Computed values

With PET-OMat-S+D3(BJ) (machine-learned potential), we obtain for InAgCl4 in C2/m a volume of 25.1 Å³/atom. Calculations on a Nb substitutional on Ta (Nb$_\text{Ta}$) in Ta$_2$O$_5$ in Cmmm (substituted fraction x = 1/8) with SevenNet-0+D3(BJ) (machine-learned potential) yield a substitution energy of 1.23 eV. With DFT (PBE), we obtain for a Zn substitutional on Li (Zn$_\text{Li}$) (site 2 of 2) in Li$_4$CuFeCl$_8$ in C2/m (substituted fraction x = 1/8) a substitution energy of 1.70 eV. Calculations on delta′-NbN(10-10) surface in P6$_3$/mmc (7.7 Å thick) with DFT (PBE) yield a surface energy of 2.15 J/m2. With DFT (PBE), we obtain for NaLiTaNbS$_6$ in R3 (remark: doubtful: the cell is unstable against strain in DFT) an elastic constant C11 of 80.29 GPa, an elastic constant C12 of 37.97 GPa, an elastic constant C13 of 29.31 GPa, an elastic constant C33 of 69.17 GPa and an elastic constant C44 of 0.15 GPa. With DFT-LDA, we obtain for a Zn substitutional on Ga (Zn$_\text{Ga}$) (site 2 of 4) in CdGa$_4$As$_4$Se in Cm (substituted fraction x = 1/12) a calculated gap between filled and empty levels of 0.000 eV. Calculations on tetragonal HfO$_2$(100) surface (3.6 Å thick) with DFT (PBEsol) yield a mean distance to the nearest neighbour of 1.988 Å, a distance between the film's outermost nuclei of 1.897 Å and a shortest distance between two atoms of 1.988 Å. Calculations on Sr$_3$P$_4$(010) surface in Fdd2 (4.3 Å thick) with DFT (PBE) yield an electron affinity of 1.87 eV.